monoclinic ZrO2 (P2_1/c), fluorine-niobium pair (F_i–Nb_Zr), charge +1, spin 1/2, about C1 symmetry, nucleus: Zr with 7 O at 2.05 to 2.28 Å, 4.27 Å from the atom with the most spin by PBEsol on HSE06 geometries (remark: a lower, rearranged state exists) -> ⁹¹Zr quadrupole coupling constant C_Q -27.0 MHz, integrated spin magnetization in the atom's Voronoi volume 0.007 electrons